Compound  System  Functional  Remark  E_a(from adsorbed state, 250 °C) in the Arrhenius rate law [eV]  log10 of the rate constant from the adsorbed state in s⁻¹ at 250 °C  Common logarithm of the rate coefficient for the reverse process (per second) at 250 °C  log10 of the reaction probability per surface collision at 250 °C
amorphous SiO₂ surface bearing 4.1 OH groups per nm²  reaction O-H* + Ru(EtCp)2 → O-Ru(EtCp)* + EtCpH (Ru(EtCp)2 = bis(ethylcyclopentadienyl)ruthenium) at a full inhibitor layer of (dimethylamino)trimethylsilane (bound by SiMe3(NMe2) + H* → SiC3H9* + C2H7N; 2.8 per nm²), 1.45 nm² supercell, gas pressure 10 Pa  transition-state theory on optB88-vdW//r2SCAN+rVV10  not checked against measurements; a higher saddle may lie on the way; an unconfirmed saddle; one patch of a glass that a learned potential made; the slab has a lower form; with estimated vibrations  4.06  -28.0  5.7  -39.0